Computed values

r²SCAN gives interstitial Li (Li_i) in GaN (charge +1, C3v symmetry, local vibrational mode: the 2nd highest of 2, in a phonon gap) (remark: its lab check passed, but had no case like this) an isotope shift Δω of the harmonic mode frequency for the ⁶Li defect relative to the ⁷Li defect of 30.1 cm^-1.